Computed values

1. W substituting for Hf near the interface of amorphous HfO₂ on single-layer WSe₂, z = 3.4 Å into a-HfO₂ (z = 0 at interface 1), bonding neighbors: 6 O: HSE06+D3(BJ) (remark: one site in one model; one charge is only metastable; the glass itself may hold the carrier; this method missed its lab check; includes rebonding) ε_vert(-2 → -1) − E_VBM(monolayer WSe₂) 1.32 eV, E_rel (q: -2 → -1, after the vertical transition) 1.29 eV, configuration coordinate displacement ΔQ for the -1/-2 transition 13.0 amu^½ Å